Simulation summary

PbSi5C5Sn (Cm), on the lattice of GeSi5C5Sn; DFT-PBE (remark: doubtful); mean density of states in a window of roughly ±0.4 eV centred on E_F 0.163 states/eV per atom